Within r2SCAN, a hydroxyl's O at interstitial H (charge -1; with two electrons trapped on metals) in amorphous InGaZnO₄ (remark: such values missed their lab check; a learned potential made the glass; some sites may ionize in a larger cell; some sites aren't minima in HSE06; most sites include a lasting rearrangement of the glass; most sites are probably less stable than at charge +1) is found to have a ¹⁷O NMR quadrupolar coupling magnitude abs(C_Q), averaged over 63 sites of 5.68 MHz, a minimum absolute nuclear quadrupole coupling constant C_Q of oxygen-17 among 63 sites of 3.89 MHz, an unsigned ¹⁷O QCC (C_Q), max. over 63 sites of 7.53 MHz, a SD (1σ) of abs(C_Q) for ¹⁷O over 63 sites of 0.85 MHz, a size of the quadrupole coupling C_Q of ¹⁷O (mean over the 4 sites where it's bonded to 2 Ga) of 6.15 MHz and a ¹⁷O NMR quadrupolar coupling magnitude abs(C_Q), averaged over the 3 sites with 2 O–Ga and 1 O–Zn bonds each of 5.17 MHz.